Simulation summary

Within r²SCAN, RuCo2O4 in Imma, orthorhombic (+2% uniaxial strain parallel to [010]) is found to have a net magnetization of 0.37 μB per atom.